First-principles data

According to PET-OMat-S+D3(BJ) (machine-learned potential), AuPSe<sub>4</sub> (space group P-1, #2) has a ΔH<sub>f</sub> of 0.0 eV/atom.
According to PET-OMAD-S (machine-learned potential), B19′ NiTi (+2% strain applied along the [100] axis) has a lowest zone-center optical phonon frequency (negative if imaginary) of 146.8 1/cm.
According to SOGGA, InNiBi intermetallic (space group F-43m, #216) has a near-Fermi-level density of states (DOS, window half-width ≈ 0.4 eV) of 0.461 states/eV per atom.
According to HSE12, Zr2PdSi2 (space group C2/m) has an atomic volume of 17 Å³/atom.
At the HSE level, MoSi2-type Ti<sub>2</sub>Zn (space group I4/mmm, #139) shows a ΔH<sub>f</sub> of -0.2 eV/atom.
According to OFR2, L12 NbIr<sub>3</sub> (+3% strain applied along the [111] axis) has a near-Fermi-level density of states (DOS, window half-width ≈ 0.2 eV) of 0.398 states/eV per atom, a mean carrier speed at the Fermi energy of 6.059 10⁵ m/s, an elastic strain energy of 23.81 meV atom⁻¹ and a σ (uniaxial, tension positive) of 17.12 GPa.
At the r²SCAN level, monoclinic O8 S1 Se1 Te2 (space group Cm, monoclinic) (biaxial ε_∥ = +3%, (010) plane) shows an elastic strain energy of 5.213 meV atom⁻¹ and a mean biaxial stress (tension positive) of 1.656 GPa.
According to GGA-PBEsol, MnZnSn intermetallic (space group P4/nmm, #129) (remark: not the ground state) has a magnetic moment per atom of 0.7 μB/atom.
At the GGA-PBEsol level, InGa<sub>6</sub>N<sub>7</sub> (indium gallium nitride) (space group R3m, #160) shows a K<sub>0</sub> of 177 GPa.
According to HSE12, Y<sub>4</sub>Al<sub>2</sub>O (yttrium aluminum oxide) (space group I4/mmm, #139) (in the Y<sub>4</sub>In<sub>2</sub>O lattice) has a calculated energy band gap of 0.0 eV.
At the PET-OMAD-S+D3(BJ) (machine-learned potential) level, Ti<sub>2</sub>Sn<sub>3</sub>S<sub>7</sub>Se<sub>3</sub> (space group P3m1, #156) (-0.75% strain applied along the [11-20] axis) (remark: doubtful) shows an atomic volume of 20 Å³/atom.
At the r²SCAN level, AlPdAu<sub>6</sub> intermetallic (space group I4/mmm, #139) shows a near-Fermi-level density of states (DOS, window half-width ≈ 0.2 eV) of 0.282 states/eV per atom.
According to DFT-LDA, Mg<sub>3</sub>Ti<sub>2</sub>Ru intermetallic (space group P4/mmm, #123) (in the Mg<sub>3</sub>Sc<sub>2</sub>Ru lattice) has a near-Fermi-level density of states (DOS, window half-width ≈ 0.2 eV) of 1.040 states/eV per atom.
At the SevenNet-l3i5 (machine-learned potential) level, MgBeGe<sub>2</sub>As<sub>4</sub> (space group I-4, #82) shows a polycrystalline shear modulus in the Voigt-Reuss-Hill approximation of 19.69 GPa, an isotropic Young's modulus in the Voigt–Reuss–Hill (VRH) scheme of 52.98 GPa, an elastic stiffness constant C<sub>11</sub> of 72.18 GPa, an elastic stiffness constant C<sub>12</sub> of 48.96 GPa, an elastic stiffness constant C<sub>13</sub> of 47.64 GPa and an elastic stiffness constant C<sub>33</sub> of 82.56 GPa.
According to GGA-PBEsol, AlGa2NAs2 (space group Imm2) (+0.75% uniaxial strain along [100]) has a lowest zone-center optical phonon frequency (negative if imaginary) of 63.92 1/cm.
According to GGA-PBEsol, LiCuS (lithium copper sulfide) (space group P6<sub>3</sub>/mmc, #194) (remark: without LO-TO splitting) has a highest optical phonon frequency at Γ of 368 1/cm.
At the WC level, LaPdNiZn intermetallic (space group R3m, #160) shows a ΔH<sub>f</sub> of -0.5 eV/atom.
According to HSE, AgBSe<sub>2</sub> (space group Cc, #9) (under 8 GPa) (remark: doubtful) has a lowest zone-center optical phonon frequency (negative if imaginary) of 46.20 1/cm.
At the HSE level, RuWCN (space group Pmn2<sub>1</sub>, #31) (remark: doubtful: it includes the strain energy of another functional's geometry) shows a ΔH<sub>f</sub> of 0.1 eV/atom.
At the vdW-DF2 level, ordered Rb<sub>0.5</sub>Na<sub>0.5</sub>Mg<sub>0.25</sub>Zn<sub>0.75</sub>As (space group Fmm2, #42) shows a ΔH<sub>f</sub> of -0.5 eV/atom.
At the PBEsol+SOC level, CuPt-ordered GaAs<sub>0.5</sub>Sb<sub>0.5</sub> (space group R3m, #160) (under biaxial strain of +3% in the (0001) plane) shows a near-Fermi-level density of states (DOS, window half-width ≈ 0.2 eV) of 0.042 states/eV per atom.
According to r²SCAN, Y<sub>2</sub>VPO<sub>8</sub> (space group I-4m2, #119) has a ΔH<sub>f</sub> of -3.3 eV/atom.
According to r²SCAN, K<sub>5</sub>AgO<sub>2</sub>S (space group P4/mmm, #123) has a ΔH<sub>f</sub> of -1.2 eV/atom.
At the GGA-PBEsol level, LiMgPtAs (lithium magnesium platinum arsenide) (space group F-43m, #216) (in the LiMgPtSb lattice) shows a near-Fermi-level density of states (DOS, window half-width ≈ 0.2 eV) of 0.183 states/eV per atom and a mean carrier speed at the Fermi energy of 6.068 10⁵ m/s.
Experiment gives AlAsO4 (P3121) a refractive index of 1.596 (trigonal, at 589.6 nm). At the HSE06+BSE level, aluminum arsenate (space group P3<sub>1</sub>21, #152) shows a binding energy E<sub>bind</sub> of the lowest momentum-direct exciton of 1.507 eV, a lowest bright exciton energy of 5.316 eV and a n(589 nm) with excitonic effects of 1.660.
According to revTPSS, K3ScCl6 (space group R-3) (+1.6% uniaxial strain along [0001]) has a calculated energy band gap of 4.5 eV.
According to GGA-PBEsol, Y<sub>2</sub>CoNiIn<sub>4</sub> intermetallic (space group Amm2, #38) has a near-Fermi-level density of states (DOS, window half-width ≈ 0.4 eV) of 0.670 states/eV per atom, a polycrystalline shear modulus in the Voigt-Reuss-Hill approximation of 40.60 GPa, an isotropic Young's modulus in the Voigt–Reuss–Hill (VRH) scheme of 106.2 GPa, a largest normal-mode wavenumber at the simulation cell's Brillouin-zone center of 207.0 1/cm, a ΔE<sub>mix</sub> vs. Cmcm YNiIn<sub>2</sub> and Cmcm YCoIn<sub>2</sub> of -0.768 meV atom⁻¹ and a ν (Hill average) of 0.308.
At the evGW0@r²SCAN level, ordered SiS<sub>0.5</sub>TeSe<sub>0.5</sub> (space group Cm, #8) shows a calculated energy band gap of 2.5 eV.
According to MACE-MPA-0 (machine-learned potential), TaRh (space group P4/mmm) has an atomic volume of 16 Å³/atom.
According to HSE, ordered SrHg<sub>2</sub>Al<sub>0.5</sub>In<sub>0.5</sub>Si (space group C2, #5) has a ΔH<sub>f</sub> of -0.3 eV/atom.
At the r²SCAN level, LaSc<sub>3</sub>O<sub>6</sub> (lanthanum scandium oxide) (space group R-3, #148) (remark: without LO-TO splitting) shows a highest optical phonon frequency at Γ of 627 1/cm.
At the GGA-PBEsol level, WAlS<sub>4</sub> (tungsten aluminum sulfide) (space group Cmmm, #65) ([100], [001] shear strain component = +1.8%) shows a mean NN distance of 2.338 Å, a shortest center-to-vertex distance in the S coordination polyhedron of 2.296 Å and a distance from sulfur to the furthest atom in its first coordination sphere of 2.494 Å.